First-principles data

B3LYP gives SiGe in P21/m, #11 ((001)-plane biaxial strain: +2.4%) a calculated minimum vertical band gap of 1.754 eV.
SevenNet-l3i5 (machine-learned potential) predicts that TlBiSe2 (thallium bismuth diselenide) in R-3m, #166 (remark: without LO-TO splitting) has a highest Γ-point phonon frequency of 138 cm^-1.
WC gives CdTe (cadmium(II) telluride) (in the unit cell of HgTe) a polycrystalline shear modulus in the Voigt-Reuss-Hill approximation of 14.62 GPa, a VRH Young's modulus of 38.87 GPa, an elastic stiffness coefficient c11 of 49.97 GPa, an elastic stiffness coefficient c12 of 32.01 GPa and an elastic stiffness coefficient c44 of 20.27 GPa. Experiment gives unstrained CdTe (F-43m) a shear modulus of 14 GPa (polycrystal, 298 K). Experiment gives unstrained CdTe (cubic, F-43m) a C11 of 53.5 GPa. Experiment gives unstrained CdTe (zinc blende, F-43m) a C12 of 37.4 GPa (298 K) and a C44 of 19.6 GPa. Experiment gives unstrained CdTe (zincblende, F-43m) a Young's modulus of 37 GPa.
GW (G0W0@PBEsol) predicts that YAl3O6 in R3 has a calculated minimum vertical band gap of 7.101 eV.
PET-OMat-S (machine-learned potential) predicts that LaSbN2I2 in Pmm2, #25 (remark: doubtful: it includes the strain energy of another functional's geometry) has a formation energy from the elements of -0.42 eV atom⁻¹.
GGA-PBE predicts that Li2Cu2NCl in Immm has a calculated energy band gap of 1.78 eV.
r²SCAN gives GeZrO3 in Pm-3m an average volume per atom of 13.9 Å³ per atom.
GGA-PBE gives Ir2Sb in Fm-3m an average volume per atom of 18.7 Å³ per atom.
GGA-PBEsol gives CoPdSn4 in P4/mmm (on the lattice of CoNiSn4) an electronic density of states near the Fermi level (within about 0.2 eV) of 0.368 states/eV per atom.
r²SCAN predicts that ScInN2 in P4/mmm, #123 has a lowest q = 0 optical phonon frequency ν_opt (minus sign if imaginary) of 169.3 cm^-1.
PET-MAD-S 1.6 (machine-learned potential) gives Li6Mg5Al in P3m1, #156 a B_0 of 29 GPa.
rev-vdW-DF2 gives Mo2SeTe3 in P3m1, #156 an average volume per atom of 24.0 Å³ per atom.
GGA-PBEsol predicts that WMo2Pt6 in C2/m, #12 has a minimum first-shell distance around Pt of 2.699 Å and a longest center-to-vertex distance in the Pt coordination polyhedron of 2.796 Å.
MACE-MPA-0 (machine-learned potential) predicts that NbC (niobium(IV) carbide) in P-6m2, #187 has a formation energy from the elements of -0.20 eV atom⁻¹. Measurements on NbC (Fm-3m) find a formation enthalpy of -138 kJ/mol (298 K).
HSE predicts that Li4GeO4 (lithium orthogermanate) in Cmcm, #63 has a calculated energy band gap of 6.13 eV.
GGA-PBEsol predicts that Li2SbPO6 in R-3, #148 has a lowest q = 0 optical phonon frequency ν_opt (minus sign if imaginary) of 160.9 cm^-1.